Q: What does DFT-r2SCAN give for Hg substituting for In in wolframite InTaO4 (P2/c) (1 in 8)?
A: The total magnetic moment per cell is 1 Bohr magnetons and the largest atomic spin magnetic moment is 0.223 Bohr magnetons.